Computed values

[GGA-PBEsol] Cd3Hg2Zn3S8 (cadmium mercury zinc sulfide) (#156), -1.5% [0001] uniaxial strain: CBM effective mass = 0.09 m_0
[PBEsol+SOC] USb (Pm-3m): total magnetic moment per atom = 1.26 μB/atom
[MS-PBEl] MgVSe2 (magnesium vanadium selenide) (#12): V/N = 19.9 Å³/atom
[MACE-MPA-0 (machine-learned potential)] Sc2CoSn (P4/mmm): G_VRH = 36.95 GPa, Young's modulus (Voigt–Reuss–Hill average) = 96.54 GPa, c11 = 154.4 GPa, c12 = 33.83 GPa, c13 = 63.66 GPa, c33 = 117.4 GPa
[optB86b-vdW] CoMn2TaO6 (cobalt manganese tantalum oxide) (#1) (remark: doubtful: it includes the strain energy of another functional's geometry): enthalpy of formation = -1.94 eV per atom
[HSE] BaSrSbI (#160): enthalpy of formation = -1.59 eV per atom
[PET-OMat-S (machine-learned potential)] CdHgGe2P3As (#1): bulk modulus = 60 GPa
[GGA-PBEsol] hexagonal-diamond Ge (P63/mmc), +3% shear strain between [0001] and [1-100]: calculated VBM–CBM gap = 0.00 eV
[LDA] Ba2CoAuN (barium cobalt gold nitride) (#123): DOS within ~0.2 eV of EF = 0.481 states/eV per atom
[GGA-PBEsol] GePb3 (Pmmn): DOS within ~0.2 eV of EF = 0.241 states/eV per atom
[LDA] Cu-Zn-In compound Cu5Zn4In (#123), +1.6% [110] uniaxial strain: DOS within ~0.2 eV of EF = 0.231 states/eV per atom
[r²SCAN] Ba-Ag-In-Ga compound Ba2Ag4In3Ga (#115), -0.5% [110] uniaxial strain: a-axis lattice constant = 4.794 angstrom, lattice parameter c = 11.41 angstrom, theoretical density = 7.093 g/cm3, nearest-neighbor distance averaged over all atoms = 2.963 angstrom, smallest first-neighbour distance of barium = 3.646 angstrom, longest Ba bond length in the first coordination shell = 3.762 angstrom
[GGA-PBEsol] In3GaAs4 (indium gallium arsenide) (#139), under 1 GPa pressure: V/N = 21.4 Å³/atom
[DD-r2SCANH] tetragonal silicon disulfide (#122): calculated VBM–CBM gap = 4.96 eV
[GGA-PBEsol] Zr-Pd-Au-Ga compound Zr2PdAuGa2 (#156), P3m1-ordered, unlike-pair fraction 25%: DOS within ~0.4 eV of EF = 0.544 states/eV per atom, configurational energy relative to the ordered P-3m1 structure containing 25% unlike pairs = -1.155 meV/atom
[LDA] In3GaPAs3 (#156), (0001) biaxial strain, ε = +1.5%: V/N = 25.9 Å³/atom